Calculated properties

Compound, System, Functional, r(La–O_lig) [Å], Lanthanum–hydroxide bond length [Å], Minimum La–O(H2O) bond distance [Å], Longest La–O(aqua) distance [Å]
[La(NO₃)(OH)(H₂O)₆]⁺(aq), "distorted dodecahedral, singlet, ligand bound by 1 O; ligand, in any protonation state: nitrate", B3LYP-D4/C-PCM with no outer waters, 2.665, 2.393, 2.628, 2.790